DFT results

Crystal & Case & Theory & Average distance between the defect P and its 3 neighbouring Ge atoms in a supercell of 64 lattice sites sampled at a single k-point [Å] \\
\hline
diamond-cubic Ge & substitutional As paired with substitutional P (As$_{Ge}$–P$_{Ge}$), at the experimental lattice parameters, charge state 0, C_3v symmetry & HSE06 hybrid DFT & 2.334 \\